First-principles data

- bixbyite-structured Sc2O3(110) with a Cu(001) overlayer: r2SCAN+rVV10 with HSE06 band edges electron barrier height 2.20 eV
- olivine-structured BeAl2O4(101) with an Ir(111) overlayer: r2SCAN+rVV10 with HSE06 band edges electron barrier height 5.03 eV
- Ba2PCl(10-14) covered by NbO(100): r2SCAN+rVV10 with HSE06 band edges (remark: this method failed a lab check: a barrier's change between two metals on one substrate) electron barrier height 0.09 eV, hole barrier height 1.72 eV
- InP(110) covered by CuSe2(010): r2SCAN+rVV10 with HSE06 band edges (remark: this method failed a lab check: a barrier's change between two metals on one substrate) electron barrier height 0.63 eV, hole barrier height 0.75 eV
- Zr2Ni contact on InAlAs2(001): r2SCAN with HSE06 band edges (remark: this method failed its lab check) electron barrier height 0.47 eV, hole barrier height 0.89 eV
- Sb in place of Si at the interface of TiN(001) on Si(001), 1.35×10¹⁴ per cm²: DFT-HSE06 (remark: a nearly equal site gives another shift; a lone dopant may differ; an idealized interface; the same calculation in r2SCAN failed its lab check) Schottky barrier height for electrons 0.90 eV, barrier height for hole injection from the contact 0.25 eV
- ScNi contact on F-terminated diamond(111): r2SCAN with HSE06 band edges (remark: this method failed its lab check) electron barrier height 0.60 eV, hole barrier height 4.70 eV
- Zn contact on CdZnTe2(001): r2SCAN with HSE06 band edges (remark: this method failed a lab check: a barrier's change between two contacts on one III–V crystal; this method failed a lab check: a barrier's change between two nitrides or other such compounds on Si or Ge) electron barrier height 0.41 eV, hole barrier height 1.07 eV
- SnO2-terminated cubic perovskite-structured BaSnO3(001) with a Ta(110) overlayer: r2SCAN+rVV10 with HSE06 band edges electron barrier height -0.85 eV
- Te in place of Si at the interface of TiN(001) on Si(001), 1.35×10¹⁴ per cm²: DFT-r2SCAN (remark: a lone dopant may differ; an idealized interface; this method failed its lab check) Schottky barrier height for electrons 0.59 eV, barrier height for hole injection from the contact 0.19 eV
- P63/mmc Ti3Al(10-10) on F-43m ZnTe(110): r2SCAN+rVV10 with HSE06 band edges (remark: this method failed a lab check: a barrier's change between two metals on one substrate) electron barrier height 0.82 eV, hole barrier height 1.21 eV
- AuAl2(111) contact to ML GaSe: r2SCAN+rVV10 with HSE06 band edges (remark: this method failed a lab check: a barrier's change between two contacts, against spectra) electron barrier height 0.715 eV, hole barrier height 2.273 eV